NiPt2B2 (space group R-3m), (10-11) surface, no spin / GGA-PBE / work function 5.00 eV
monoclinic Lu₂Hf(201̄) surface (space group C2/m) / r²SCAN / work function 3.75 eV
monoclinic RhOF(101̄) surface (space group P2₁/c) / r²SCAN / work function 5.76 eV
VPS (space group Immm), (011) surface / GGA-PBE / work function 5.34 eV
BaLu9 (space group P-6m2), (0001) surface / GGA-PBE / work function 2.30 eV
trigonal SrAl₂Ge₂(011̄1) surface (space group P3̄m1) / r2SCAN+rVV10 / work function 3.43 eV
Cs2Pt3CdTl4 (space group R-3m), (0001) surface / r²SCAN / work function 1.21 eV
CuAl2-type Ta₂Ni(101) surface (space group I4/mcm), no spin / r²SCAN / work function 4.33 eV
B2 ScRu(110) surface / GGA-PBE / work function 4.10 eV
orthorhombic CaPtGe(201) surface (space group Pnma) / r²SCAN / work function 3.31 eV
monoclinic HfZr₂(201) surface (space group C2/m) / r²SCAN / work function 3.14 eV
La4Sn (space group I4/m), (100) surface / r2SCAN+rVV10 / work function 2.72 eV
rhombohedral Ti₄CH₃(011̄8) surface (space group R3̄m) / r2SCAN+rVV10 / work function 4.00 eV
tetragonal YNi₂Ge₂(112) surface (space group I4/mmm), no spin / r²SCAN / work function 4.34 eV
monoclinic ScHf₁₀N₁₂(110) surface (space group C2/m) / r²SCAN / work function 2.81 eV
orthorhombic BaPd₂Si(011) surface (space group Pnma) / r²SCAN / work function 2.45 eV
monoclinic CsPt₂P₂(001) surface (space group C2/m) / r²SCAN / work function 0.95 eV
tetragonal ThGa₂(110) surface (space group I4₁/amd) / r2SCAN+rVV10 / work function 3.80 eV
Ba3ScTe5 (space group P63/mcm), (11-20) surface / r2SCAN+rVV10 / work function 2.83 eV
ThCr2Si2-type BaNi₂As₂(001) surface, no spin / r²SCAN / work function 1.19 eV
tetragonal LaRuGe(001) surface (space group P4/nmm) / r2SCAN+rVV10 / work function 2.37 eV
tetragonal tungsten monoboride(110) surface / r²SCAN / work function 4.72 eV
YSnGe (space group Cmcm), (111) surface / r²SCAN / work function 3.88 eV
cubic CaLuRh₂(110) surface (space group Fm3̄m) / r²SCAN / work function 3.44 eV